Within DFT (LDA), m-phase (P21/c) ZrO₂ containing 6.25 at.% Al on a cation basis and compensating V_O on 1.56% of the O sites, with Al successively filling adjacent cation planes parallel to (001) of the polar phase (fully relaxed Zr₃₀Al₂O₆₃ supercell) (remark: not checked against measurements) is found to have a calculated E_gap (counting any defect levels) of 3.54 eV.